## SnY₄N₂S in #187, Te substituting for S, substitution level 1/4
DFT-r2SCAN results
density of states N(E) averaged over approximately EF ± 0.4 eV: 0.325 states/eV per atom

## Al₉MoNbTa in #42
HSE03 results
density of states N(E) averaged over approximately EF ± 0.4 eV: 0.267 states/eV per atom